Computed values

According to r2SCAN+rVV10, amorphous Si89C6N5 at 2.272 g/cm³ (remark: a learned potential made the glass) has a Young's modulus (Y) of 119 GPa, a mean coordination of 3.93, an average bond distance of 2.288 Å, a formation energy relative to the pure elements of 0.198 eV per atom and a calculated pressure of -3.3 GPa.
According to r2SCAN+rVV10, a-Si93O7 (density 2.305 g/cm³) (remark: a learned potential made the glass) has a Young's modulus (Y) of 116 GPa, an average bond distance of 2.311 Å, a formation energy relative to the pure elements of -0.0341 eV per atom and a calculated pressure of -0.14 GPa.
At the r2SCAN+rVV10 level, a-C42N27Si21O10 (density 3.035 g/cm³) (remark: a learned potential made the glass) shows a Young's modulus (Y) of 291 GPa, a mean coordination of 3.21, an average bond distance of 1.584 Å, a formation energy relative to the pure elements of -0.487 eV per atom and a calculated pressure of 8.8 GPa.
According to r2SCAN+rVV10, a-Si0.95H0.05 (density 2.312 g/cm³) (remark: a learned potential made the glass) has a Young's modulus (Y) of 112 GPa, an average bond distance of 2.349 Å, a formation energy relative to the pure elements of 0.260 eV per atom and a calculated pressure of 1.3 GPa.
According to r2SCAN+rVV10, a-Si0.61C0.14N0.25 (density 2.462 g/cm³) (remark: a learned potential made the glass) has a Young's modulus (Y) of 164 GPa, an average bond distance of 1.988 Å, a formation energy relative to the pure elements of -0.249 eV per atom and a calculated pressure of -5.4 GPa.
At the r2SCAN+rVV10 level, a-B0.46N0.27H0.27 (density 2.363 g/cm³) (remark: a learned potential made the glass) shows a Young's modulus (Y) of 266 GPa, a mean coordination of 4.01, an average bond distance of 1.586 Å, a formation energy relative to the pure elements of -0.462 eV per atom and a calculated pressure of 10 GPa.
According to r2SCAN+rVV10, a-Si0.47C0.19H0.34 (density 2.219 g/cm³) (remark: a learned potential made the glass) has a Young's modulus (Y) of 109 GPa, an average bond distance of 2.094 Å, a formation energy relative to the pure elements of 0.116 eV per atom and a calculated pressure of 3.5 GPa.